Calculated properties

| Formula | Space group | Theory | Result |
|---|---|---|---|
| Ir3B2 | R-3c, no. 167 | r2SCAN | D_calc 16.96 g/cm3; energy relative to competing phases 176 meV atom⁻¹; atomization energy per atom 6.82 eV per atom; N(E_F) 0.69 per eV per atom |
| Ca3La7Ce3N13 | R3, no. 146 | r2SCAN | D_calc 6.25 g/cm3; energy relative to competing phases 24 meV atom⁻¹; atomization energy per atom 5.65 eV per atom |